Simulation summary

Sr2(VO)3(SeO3)5 [Pnma, No. 62] | r²SCAN0 | spin moment of V: 0.73 μB
Mn5Si3-type Zr5Si3 [P6_3/mcm, No. 193] | vdW-DF-cx | lattice constant a: 7.953 Å | lattice constant c: 5.522 Å [experiment: a = 7.89, c = 5.56 Å (D8_8)]